DFT results

1. potassium platinum phosphide KPtP [Pnma]: PBEsol calculated band gap 0.4 eV
2. ordered Hf₀.₂₅Zr₀.₇₅C [P6̄m2]: r2SCAN calculated band gap 0.0 eV
3. CaPbSiO₅ [C2/c]: HSE06 calculated band gap 3.3 eV
4. MoTeF₁₂ [P2₁/m]: HSE06 calculated band gap 6.0 eV